Calculated properties

r²SCAN+rVV10 gives VIn$_5$Hg$_2$K$_8$Te$_{16}$ (space group Cmm2) a ρ of 5.25 g cm⁻³, an E$_{compound}$ − E$_{competing}$ phases of 49 meV atom⁻¹, a cohesive energy of the solid of 2.87 eV/atom and a N(E$_F$) of 0.38 per eV per atom.